First-principles data

optB88-vdW//rev-vdW-DF2 run on Si3H8 adsorbed on Co/Si-terminated CoSi(100) precovered with 2.6 acac per nm², 1.56 nm² cell, acac: acetylacetonate (remark: the same calculation in rev-vdW-DF2 missed its lab check on clean surfaces; an adsorbate has partly split; it may split as it lands) finished: adsorbate binding energy (negative = attractive) = -1.42 eV
r²SCAN molecular dynamics run on amorphous Si2N2O with NH2, OH and NH at 1.7, 3.4 and 3.4 per nm² respectively, recoil ejection of H from the surface, kick along the outward normal to the H atom, which has 1 H-O bond to the surface and lies 1.06 Å below the highest atom, 1.18 nm² cell at 0 K, one trajectory after a recoil of 7.368 eV (remark: a learned potential made the glass) finished: sphere-integrated magnetic moment on the H after 1.45 fs = 0.00 Bohr magnetons, sphere-integrated magnetic moment on the H after 3.05 fs = 0.00 Bohr magnetons, sphere-integrated magnetic moment on the H after 5.04 fs = 0.00 Bohr magnetons, sphere-integrated magnetic moment on the H after 9.26 fs = 0.30 Bohr magnetons, sphere-integrated magnetic moment on the H after 21.58 fs = 0.38 Bohr magnetons